DFT results

BaNa2SiTe4 (I-42m, No. 121)
functional: SCAN
volume per atom: 34.9 Å³ per atom

InTi (P4/mmm, No. 123), on the lattice of TiAl
functional: hybrid DFT (HSE06)
D(E) averaged from about 0.2 eV below to about 0.2 eV above E_F: 0.437 states/eV per atom
average electron speed at the Fermi level: 5.882 10⁵ m/s